Calculated properties

Calculations on the (001) surface of ZnIn2TeS3 (P2/m) with HSE06, with the vacuum from r2SCAN+rVV10 yield a depth of the HSE06 conduction band edge below the vacuum level at the most stable surface of 4.43 eV.